Calculated properties

Chromium-site molybdenum (MoCr) in L12 CrNi3 (on 1 of 8 sublattice sites) was studied in PBEsol, where its average DOS within approximately ±0.4 eV of the Fermi level equals 1.141 states/eV per atom, its degree of spin polarisation around EF equals 64.61 %, its total magnetization of the cell equals 16.83 μB and its maximum spin magnetic moment on a single atom equals 2.189 μB.
Palladium-site iridium (IrPd) in Cs2PdSb2 [C2/c] (on 1 of 6 sublattice sites) was studied in r2SCAN, where its energy of substitution equals 1.63 eV.
Within r2SCAN, copper-site gold (AuCu) in Mg6Pd2Cu [P-3m1] (on 1 of 4 sublattice sites) is found to have an energy of substitution of -1.17 eV.
Within r2SCAN, the (111) surface of Nb2Ru6B [Fm-3m] (thickness t = 18.2 Å) is found to have an average DOS within approximately ±0.2 eV of the Fermi level of 0.821 states/eV per atom.
The (001) surface of CdTe [Pnma] (15.3 Å film) was studied in HSE06, where its mean distance to the closest neighbouring atom equals 2.806 angstrom, its slab thickness between the outermost nuclei equals 13.82 angstrom and its shortest interatomic distance equals 2.713 angstrom.
Within PBEsol, I substituting for Se in CsCo2Se2 [I4/mmm] (1 in 10) is found to have an average DOS within approximately ±0.4 eV of the Fermi level of 0.852 states/eV per atom, a degree of spin polarisation around EF of 14.20 %, a total magnetization of the cell of 9.521 μB and a maximum spin magnetic moment on a single atom of 1.098 μB.
Scandium-site titanium (TiSc) in ScAg2CoF7 [Imma] (on 1 of 4 sublattice sites) was studied in PBEsol (remark: not the ground state; doubtful: the moment doesn't fit the electron count, so bands are partly filled on this k-mesh), where its total magnetization of the cell equals 11.26 μB and its maximum spin magnetic moment on a single atom equals 2.516 μB.
Pt2Pd2Ni5 [C2/m] was studied in HISS, where its net magnetization equals 0.66 Bohr magnetons per atom.